DFT results

At the RPBE//rev-vdW-DF2 level, Al(CH3) adlayer on the Ir(211) surface (1.09 nm² cell) (remark: not checked against measurements; a forced packing, past saturation) shows a mean formation energy per adsorbate at 11.9 per nm², against Al(s), CH4(g) and H2(g) of -0.36 eV and a mean formation energy per adsorbate at 12.8 per nm², against Al(s), CH4(g) and H2(g) of -0.11 eV.